Calculated properties

diamond cubic Si (Fd-3m), Sb on Si's site next to interstitial N, charge +2, Cs symmetry, local vibrational mode: the 2nd highest of 2 by r²SCAN -> KE(defect N)/KE(mode) 0.77, kinetic energy fraction of the mode localized on a Si neighbor at 1.75 Å from the defect N 0.12, kinetic energy fraction of the mode localized on a Si neighbor at 1.79 Å from the defect N 0.07, kinetic energy fraction of the mode localized on a Si neighbor at 1.70 Å from the defect N 0.04, angle of the mode eigenvector to a ⟨110⟩ axis at the defect's nitrogen atom 14 degrees
4H-SiC (P63mc), vanadium (V, which isn't a vacancy) on Si's site next to interstitial H, 4H polytype, charge +2, C3v symmetry, local vibrational mode: the only one found about its light atoms, mainly a stretch of C-H by r²SCAN (remark: further local modes may be missing) -> KE(defect H)/KE(mode) 0.94, kinetic energy fraction of the mode localized on a C neighbor at 1.09 Å from the defect H 0.06, inclination to the c axis of the motion of the hydrogen atom in the defect 1 degrees
beta-trisilicon tetranitride, (Mg$_{\mathrm{Si}}$–Si$_{\mathrm{N}}$) defect complex, charge 0, Cs symmetry, local vibrational mode: the only one, mostly of atoms other than the defect's Si, in a phonon gap by r²SCAN -> mode kinetic energy fraction on N at 1.87 Å from the defect's Si 0.34, mode kinetic energy fraction on N at 2.00 Å from the defect's Si 0.10, mode kinetic energy fraction on N at 1.99 Å from the defect's Si 0.10, fraction of the mode's kinetic energy on a nearby Si atom (larger contribution of 2 such atoms) 0.07, mode kinetic energy fraction on the smaller contributor of 2 nearby Si atoms 0.06
monoclinic hafnium dioxide, point defect N$_{\mathrm{i}}$, charge 0, at a 3-fold site of O, C1 symmetry, local vibrational mode: the only one, mainly a stretch of O-N by r²SCAN -> mode kinetic energy fraction on O at 1.40 Å from the defect's N 0.51, KE(defect N)/KE(mode) 0.48
alpha-gallium(III) nitride, point defect B$_{\mathrm{Ga}}$, charge 0, C3v symmetry, local vibrational mode: the 3rd highest of 4, 2-fold degenerate, in a phonon gap by r²SCAN -> KE(defect B)/KE(mode) 0.23, fraction of the mode's kinetic energy on an N atom 1.66 Å from the defect's B (larger fraction of 2 such atoms) 0.17, kinetic energy distribution (KED) fraction for the more weakly contributing of 2 N atoms located 1.66 Å from the defect B 0.16, mode kinetic energy fraction on N at 1.67 Å from the defect's B 0.14, mode kinetic energy fraction on N at 1.68 Å from the defect's B 0.11
zinc blende Si$_{0.5}$Ge$_{0.5}$, point defect Si$_{\mathrm{i}}$, an ordered alloy, charge 0, C1 symmetry, local vibrational mode: the 3rd highest of 4, in a phonon gap by r²SCAN -> modal kinetic energy fraction (one Si at 2.50 Å from the defect Si) 0.38, KE(defect Si)/KE(mode) 0.23, modal kinetic energy fraction (one Si at 2.35 Å from the defect Si) 0.14, modal kinetic energy fraction (one Si at 2.37 Å from the defect Si) 0.03, kinetic energy fraction of the mode localized on a Ge neighbor at 2.55 Å from the defect Si 0.03, fraction of the mode's kinetic energy on a nearby Ge atom 0.02
wurtzite ZnO (P63mc), Li on Zn's site next to N on O's site, charge -1, C3v symmetry, local vibrational mode: the 2nd highest of 4, 2-fold degenerate, in a phonon gap by r²SCAN -> mode kinetic energy fraction on the 2nd-largest contributor of 4 nearby Zn atoms 0.04, modal KE fraction (nearby Zn, 3rd highest value of 4) 0.04, fraction of the mode's kinetic energy on a nearby Zn atom (4th largest contribution among 4 such atoms) 0.03, kinetic energy fraction of the mode localized on a Zn neighbor at 1.92 Å from the defect N 0.02
α-Al2O3 (R-3c), C on O's site next to Si on Al's site, charge -3, C1 symmetry, local vibrational mode: the 2nd highest of 2 by r²SCAN -> KE(defect C)/KE(mode) 0.74, mode kinetic energy fraction on Al at 1.87 Å from the defect's C 0.08, mode kinetic energy fraction on Al at 1.89 Å from the defect's C 0.03, KE(defect Si)/KE(mode) 0.03, inclination to the c axis of the motion of the carbon atom in the defect 61 degrees
bixbyite In2O3 (Ia-3), Si on In's site, charge +1, S6 symmetry, local vibrational mode: the highest of 3 found about its light atoms, mostly of atoms other than the defect's Si by r²SCAN (remark: further local modes may be missing) -> fractional contribution to the mode's kinetic energy from the largest contributor of 6 oxygen atoms 1.86 Å from the defect's silicon 0.16, kinetic energy distribution (KED) fraction for the 2nd most contributing of 6 O atoms located 1.86 Å from the defect Si 0.16, mode kinetic energy fraction on O at 1.86 Å from the defect Si atom (3rd highest value among 6 such neighbors) 0.16, weight in the mode's kinetic energy distribution (KED) of a single O at 1.86 Å from the defect Si, 4th highest of 6 such atoms 0.16, weight in the mode's kinetic energy distribution (KED) of a single O at 1.86 Å from the defect Si, 5th highest of 6 such atoms 0.16, weight in the mode's kinetic energy distribution (KED) of a single O at 1.86 Å from the defect Si, 6th highest of 6 such atoms 0.16
zinc blende ZnS, (Na$_{\mathrm{Zn}}$–H$_{\mathrm{i}}$) defect complex, charge 0, C3v symmetry, local vibrational mode: the 7th highest of 8, mostly of atoms other than the defect's H and Na, in a phonon gap by r²SCAN -> 3rd highest kinetic energy distribution (KED) fraction among the 3 zinc atoms 2.81 Å from the defect's sodium 0.07
α-quartz SiO2 (P3221), B on Si's site next to B on Si's site, charge -1, C1 symmetry, local vibrational mode: the highest of 3, in a phonon gap by r²SCAN -> E$_{kin}$(atom)/E$_{kin}$(mode) for the defect B closer to its nearest O 0.33, fractional contribution to the mode's kinetic energy from the defect boron atom whose nearest oxygen neighbour is further away 0.16, fraction of the mode's kinetic energy on a nearby Si atom (larger contribution of 2 such atoms) 0.14, mode kinetic energy fraction on O at 1.43 Å from the defect's B 0.05, mode kinetic energy fraction on O at 1.44 Å from the defect's B 0.03, mode kinetic energy fraction on the smaller contributor of 2 nearby Si atoms 0.02
beta-gallia, (Al$_{\mathrm{Ga}}$–Ga$_{\mathrm{i}}$) defect complex, charge +1, at a 4-fold site of Ga, Cs symmetry, local vibrational mode: the only one by r²SCAN (remark: the structure may be metastable in r2SCAN) -> KE(defect Al)/KE(mode) 0.39, fraction of the mode's kinetic energy on an O atom 1.72 Å from the defect's Al (larger fraction of 2 such atoms) 0.29, kinetic energy distribution (KED) fraction for the more weakly contributing of 2 O atoms located 1.72 Å from the defect Al 0.27